{"formula": "In2S2Te", "sg": "Cc", "xc": "r2SCAN", "volume [Å³ per atom]": 31.2}
{"formula": "triclinic BiMgSbF12", "sg": "P1, triclinic", "case": "under biaxial strain of +1.5% in the (001) plane", "xc": "HSE06+D3(BJ)", "volume [Å³ per atom]": 14.0}
{"formula": "monoclinic CaSrSb2N2", "sg": "Pm, monoclinic", "xc": "GAM", "volume [Å³ per atom]": 23.8}
{"formula": "HfTiCoNi", "sg": "Amm2", "xc": "PBEsol", "volume [Å³ per atom]": 14.3}
{"formula": "tetragonal SnV2", "sg": "I4/mmm, tetragonal", "case": "under biaxial strain of -1% in the (100) plane", "xc": "r2SCAN", "volume [Å³ per atom]": 15.5}
{"formula": "rhombohedral Bi4SeTe5", "sg": "R-3m, rhombohedral", "case": "-0.8% uniaxial deformation along [1-100]", "xc": "GFN1-xTB (tight binding)", "volume [Å³ per atom]": 29.3}
{"formula": "orthorhombic Rh2Mo", "sg": "Cmcm, orthorhombic", "xc": "PBEsol", "volume [Å³ per atom]": 14.0}
{"formula": "tetragonal Cu4Y4O4SSe3", "sg": "P4mm, tetragonal", "xc": "r2SCAN", "volume [Å³ per atom]": 16.1}